crystal & symmetry & method & effective mass of electrons [m_e] \\
\hline
SnSi3O8 & P3 & TPSS & 0.76 \\